formula  case  functional  shortest Ag-Ag distance within the cluster [Å]  shortest distance to a surface N atom [Å]  net Bader charge on the cluster [e]  net Hirshfeld spin moment on the cluster [μB]  adhesion energy against the free cluster frozen in this shape (positive if bound) [eV]
supported Ag_5 cluster on NH$_{2}$- and NH-covered β-Si$_{3}$N$_{4}$(10$\bar{1}$0) (4.5 and 4.5 per nm², respectively)  lowest flat-lying form  r2SCAN+rVV10  2.60  2.26  -0.09  0.8  3.47